Computed values

When Zn2TiSe4 [I-42m] is calculated with PBEsol, the isotropic shear modulus μ (Hill approximation) is 16.43 GPa, the E_Hill is 42.40 GPa, the c11 is 48.94 GPa, the c12 is 25.72 GPa and the c13 is 26.33 GPa.